Simulation summary

| Formula | Symmetry | Case | Theory | Remark | Result |
|---|---|---|---|---|---|
| Sr3GeO | Pnma | interstitial H, in the growth that favours it most | r²SCAN+rVV10 with HSE06 band edges | - | formation energy at the VBM for charge state +1 0.64 eV; formation energy at the VBM for charge state 0 1.18 eV; formation energy at the VBM for charge state -1 1.46 eV |
| RuGa2 | Fddd | Ru vacancy, in the growth that favours it most | r²SCAN with HSE06 band edges | - | formation energy at the VBM for charge state +2 1.88 eV |
| PtOF2 | Pca21 | Cl-for-O substitution, in equilibrium with the phases into which the crystal would decompose | r²SCAN+rVV10 with HSE06 band edges | further charges may be stable | formation energy at the VBM for charge state +1 1.36 eV; formation energy at the VBM for charge state 0 2.92 eV; formation energy at the VBM for charge state -1 5.64 eV |
| K2GeSe3 | P-1 | Ba-for-K substitution, site 2i at 0.1 0.2 0.12, in the growth that favours it most | r²SCAN+rVV10 with HSE06 band edges | - | formation energy at the VBM for charge state +1 -0.93 eV; formation energy at the VBM for charge state -1 3.22 eV |